DFT results

With PBE0-D3(BJ) on r²SCAN+rVV10 geometries, we obtain for the reaction Si-C + H2 → Si-H + H-C of one molecule with one Si-C bond in amorphous hydrogenated silicon carbonitride (a-SiCN:H) containing 21 at.% hydrogen (Si46N32C26H28 model) (single typical site, bond length 1.96 Å, target Si coordination: 3 N and 1 C, leaving C coordination: 4 Si, angles to the bond at C: 111°, 122°, 127°) (remark: not checked against measurements; the glass is a bond-switching model; this glass's gap and easiest reactions may be those of defects) an energy of the molecule beside the bond before it reacts (relative to the free gas and the empty glass) of 0.03 eV. With rev-vdW-DF2 on r²SCAN+rVV10 geometries, we obtain for the reaction Si-O + CH3OH → Si-OCH3 + H-O of one molecule with one Si-O bond in amorphous HfSiO4 (at one 1.59 Å bond picked for a low product, with the attacked Si bonded to 4 O, and the leaving O to 1 Si and 1 Hf at an angle of 103° to the bond) (remark: not checked against measurements; a learned potential made the glass; other bonds change too; the search is unsure in glasses with a metal) an energy of the molecule beside the bond before it reacts (relative to the free gas and the empty glass) of 0.42 eV.